Computed values

| crystal | system | functional | remark | result |
|---|---|---|---|---|
| pristine (111) facet of Ir | ordered monolayer of the phosphonic acid C12H11O3P (R-PO(OH)2 → RPO3H* + ½ H2, R = biphenyl-4-yl), 4.49 molecules/nm², 2 per cell | r2SCAN+rVV10 on rev-vdW-DF2 geometries | not checked against measurements; a thicker slab probably binds a little more strongly | reaction energy per molecule (from the uncoated surface and the gas, negative if favourable) -2.18 eV |
| bare RuAl(110) | ordered monolayer of the amine C8H19N (R-NH2 → RNH2*, R = octyl), 5.32 molecules per nm², 2 per cell | r2SCAN+rVV10 on rev-vdW-DF2 geometries | not checked against measurements; r2SCAN+rVV10's magnetism here may be an artefact | reaction energy per molecule (from the uncoated surface and the gas, negative if favourable) -1.59 eV; work function of the uncoated surface 4.81 eV |
| bare (001) surface of the monoclinic polymorph of ZrO₂ | ordered monolayer of the thiol C10H5F17S (R-SH → RS* + H*, R = 1H,1H,2H,2H-perfluorodecyl, H* on a surface anion), 3.73 molecules/nm², 1 per cell | rev-vdW-DF2 | not checked against measurements; the surface may rebuild to a lower form | reaction energy per molecule (from the uncoated surface and the gas, negative if favourable) -2.08 eV; reaction energy per area (from the uncoated surface and the gas, negative if favourable) -7.8 eV/nm² |
| bare Al(111) | ordered monolayer of the thiol C12H23F3S (R-SH → RS* + ½ H2, R = 12,12,12-trifluorododecyl), 4.15 molecules per nm², 2 per cell | optB88-vdW on rev-vdW-DF2 geometries | not checked against measurements; a thicker slab binds a little more weakly | reaction energy per molecule (from the uncoated surface and the gas, negative if favourable) -2.64 eV |
| uncovered (110) surface of SnO₂ with the rutile structure | ordered monolayer of the carboxylic acid C7HF5O2 (R-COOH → RCOO* + H*, R = pentafluorophenyl, H* on a surface anion), 2.33 molecules/nm², 1 per cell | r2SCAN+rVV10 on rev-vdW-DF2 geometries | not checked against measurements; sensitive to the slab's thickness | reaction energy per molecule (from the uncoated surface and the gas, negative if favourable) -3.23 eV |
| bare tetragonal SrTiO3(001), SrO-ended | ordered monolayer of the carboxylic acid C9H18O2 (R-COOH → RCOO* + H*, R = octyl, H* on a surface anion), 3.3 molecules/nm², 1 per cell | rev-vdW-DF2 | not checked against measurements | reaction energy per molecule (from the uncoated surface and the gas, negative if favourable) -2.80 eV; reaction energy per area (from the uncoated surface and the gas, negative if favourable) -9.3 eV/nm² |
| pristine (111) facet of Pt | ordered monolayer of C6H6O (R-OH → RO* + ½ H2, R = phenyl), 4.28 molecules/nm², 2 per cell | rev-vdW-DF2 | not checked against measurements | reaction energy per molecule (from the uncoated surface and the gas, negative if favourable) -0.12 eV; reaction energy per area (from the uncoated surface and the gas, negative if favourable) -0.5 eV/nm²; work function of the uncoated surface 5.99 eV |
| clean GaN(101̄0) | ordered monolayer of the thiol C11H22S (R-SH → RS* + H*, R = undec-10-enyl, H* on a surface anion), 3.04 molecules/nm², 1 per cell | r2SCAN+rVV10 on rev-vdW-DF2 geometries | not checked against measurements | reaction energy per molecule (from the uncoated surface and the gas, negative if favourable) -3.80 eV |
| clean NiAl(110) | ordered monolayer of the thiol C6HF5S (R-SH → RS* + ½ H2, R = pentafluorophenyl), 2.89 molecules/nm², 1 per cell | BEEF-vdW on rev-vdW-DF2 geometries | not checked against measurements | reaction energy per molecule (from the uncoated surface and the gas, negative if favourable) -1.03 eV; work function of the uncoated surface 4.91 eV |
| pristine (110) facet of Nb | ordered monolayer of the phosphonic acid C6H7O3P (R-PO(OH)2 → RPO3H* + ½ H2, R = phenyl), 4.34 molecules/nm², 2 per cell | r2SCAN+rVV10 on rev-vdW-DF2 geometries | not checked against measurements | reaction energy per molecule (from the uncoated surface and the gas, negative if favourable) -3.62 eV; work function of the uncoated surface 4.68 eV |